DFT results

AuSnSb2 in Cmmm, (100) surface, 5.9 Å film; LDA (remark: doubtful); density of states within about 0.2 eV of the Fermi level 0.474 states/eV per atom
Al6P5Sb in P3m1, Se dopant on a P site (site 5 of 5), 1 out of 15; WC (remark: doubtful: it includes the strain energy of another functional's geometry); substitution energy 0.5 eV
calcium orthostannate (Ca2SnO4) in Pbam, In dopant on a Ca site, 1 out of 8; PET-OMat-S (machine-learned potential); substitution energy 4.4 eV
Zr2NbBi in P4/mmm; PBEsol; energy of formation -0.2 eV/atom
TaO2 in P21/c, (001) surface, 7.6 Å film; PBEsol; density of states within about 0.2 eV of the Fermi level 0.329 states/eV per atom
WMoSi2(1 1 0) surface in P4mm, d_slab = 6.7 Å; HSEsol; calculated band gap 0.0 eV
MnBi2Te4 in P-1; PBEsol (remark: not the ground state); lattice constant a 4.280 Å; lattice constant b 7.310 Å; lattice constant c 14.54 Å
In2NP in P3m1, S dopant on a P site (site 1 of 2), 1 out of 8; r2SCAN+SOC (remark: doubtful: it includes the strain energy of another functional's geometry); substitution energy -1.0 eV
cesium bromide (CsBr), film, in (10-10) orientation,, slab thickness of about 13 Å; HSEsol; calculated band gap 4.8 eV
MnPt3O8 in R-3m, freestanding sheet, 1L; HSEsol (remark: not the ground state); electron affinity 5.7 eV
Au2AsPO8 in P-4; rSCAN; energy of formation -1.1 eV/atom
TiHf2TaSe8 in C2/m, Te dopant on a Se site (next to 1 Hf and 2 Ta), 1 out of 24; TM (remark: doubtful: it includes the strain energy of another functional's geometry); substitution energy 0.7 eV
V4Mo3Co in P4/mmm, Ta dopant on a Mo site (8-fold site), 1 out of 12; r2SCAN+rVV10; density of states within about 0.4 eV of the Fermi level 0.828 states/eV per atom; spin polarisation near the Fermi level 19.83 %; net spin moment of the cell 5.385 μB; largest spin moment on one atom 1.517 μB
Cd4ZnHgS6 in Cm; Stillinger-Weber (force field); shear modulus (Hill average) 35.62 GPa; Young's modulus (Hill average) 90.20 GPa; highest zone-centre vibration of the computed cell 418.8 cm⁻¹; energy of mixing from Cd2HgS3 and Cd2ZnS3 in the Imm2 structure 3.422 meV/atom; Poisson's ratio (Hill average) 0.266; longitudinal speed of sound in a polycrystal 4.621 km/s
Ba2SrPd in Immm, (010) surface, 9.1 Å film; HSE06; density of states within about 0.2 eV of the Fermi level 0.942 states/eV per atom
MgAu4Zn2Al in R-3m; r2SCAN; volume 16 Å³/atom
La2YSb2 in P4/mbm, neutral missing La atom, periodic cell with 30 atoms; r2SCAN; mean outward shift of the defect site's first shell of neighbours -0.047 Å; largest shift of a host atom 0.327 Å
Zr3NbC2N2(11-20) surface in P-6m2, d_slab = 7.9 Å; r2SCAN; density of states within about 0.2 eV of the Fermi level 0.445 states/eV per atom
SrMgSn in Pnma; HSE06; calculated band gap 0.0 eV
InAl3P3As in Pm; HSE12; hole mass (harmonic mean over directions) 0.394 m_e
Nb5Ru6Pd(0 0 1) surface in Immm, d_slab = 12.7 Å; PET-OMAD-S (machine-learned potential); surface energy 2.6 J/m2
Co2Ni4Al9 in R3; PET-OMat-S (machine-learned potential); volume 14 Å³/atom
sodium tetrathiotantalate (Na3TaS4) in I-42m, (1 0 0) facet, d_slab = 6.2 Å; HISS; ionization energy 6.4 eV
WTi2SiC4 in Pm, B dopant on a C site (next to 1 Si, 2 Ti and 1 W), 1 out of 16; PET-OMat-S (machine-learned potential); substitution energy 1.1 eV